Q: What does r2SCAN on HSE06 geometries give for a Li-on-Al substitution in wurtzite aluminum nitride (P6_3mc) (charge +1, spin 3/2, about C3v symmetry, nucleus: Al with 4 N at 1.87 to 1.90 Å, 1.9 Å from the atom with the most spin, mean of 6 alike)?
A: The quadrupole coupling eQVzz/h of ²⁷Al is 3.40 MHz and the net spin on the atom (in its Voronoi cell) is -0.004 electrons.

Q: What does PBEsol on HSE06 geometries give for a Ga–Mg defect pair (Ga_Al–Mg_Al) in α-aluminum oxide (charge +1, spin 1, about C1 symmetry, nucleus: Al with 6 O at 1.82 to 1.99 Å, 6.59 Å from the atom with the most spin)?
A: The quadrupole coupling eQVzz/h of ²⁷Al is -2.85 MHz and the net spin on the atom (in its Voronoi cell) is -0.004 electrons.